Calculated properties

Calculations on 3R-WS2 (space group R3m) (-0.8% uniaxial strain along [1-100]) with HSE06+D3 yield a lowest optical phonon at the zone centre (negative if imaginary) of 309.8 cm⁻¹. With PET-OMAD-S (machine-learned potential), we obtain for Bi2In4Ba (space group No. 12) (remark: doubtful: it relaxed to a cell whose proportions differ from the given one's by over 8%) a lowest optical phonon at the zone centre (negative if imaginary) of 32.28 cm⁻¹. Calculations on TaY3Se7 (space group No. 63) with r²SCAN yield a lowest optical phonon at the zone centre (negative if imaginary) of -91.87 cm⁻¹. With HSE06, we obtain for IrPt2Cu (space group Pmmm) a lowest optical phonon at the zone centre (negative if imaginary) of 101.8 cm⁻¹. With PBEsol, we obtain for sodium disulfide (space group No. 2) a lowest optical phonon at the zone centre (negative if imaginary) of 108.5 cm⁻¹, a mean electronic relative permittivity of 3.985 and a long-wavelength refractive index (mean over directions) of 1.996. Calculations on AuTiZr2 (space group No. 123) with PET-OMat-S (machine-learned potential) yield a lowest optical phonon at the zone centre (negative if imaginary) of 86.16 cm⁻¹. Calculations on ilmenite nickel titanate (ε_[0001] = -1.5%, uniaxial) with rigid-ion Morse (force field) (remark: not the ground state) yield a lowest optical phonon at the zone centre (negative if imaginary) of 169.0 cm⁻¹. Calculations on TaLiTe2 (space group No. 194) with LDA yield a lowest optical phonon at the zone centre (negative if imaginary) of 34.28 cm⁻¹. Calculations on Ga4AlPAs4 (space group R3m) (-1.5% biaxial strain in the (0001) plane) with r²SCAN yield a lowest optical phonon at the zone centre (negative if imaginary) of 48.13 cm⁻¹. With PBEsol, we obtain for AuTlI2 (space group No. 12) (ε_[001] = -0.5%, uniaxial) a lowest optical phonon at the zone centre (negative if imaginary) of 27.20 cm⁻¹, a mean electronic relative permittivity of 6.612 and a long-wavelength refractive index (mean over directions) of 2.571. Calculations on InCdRh2 (space group No. 123) with PET-OMat-S (machine-learned potential) yield a lowest optical phonon at the zone centre (negative if imaginary) of 124.7 cm⁻¹. Calculations on GaAsSiO (space group No. 129) with PBEsol yield a lowest optical phonon at the zone centre (negative if imaginary) of -236.5 cm⁻¹.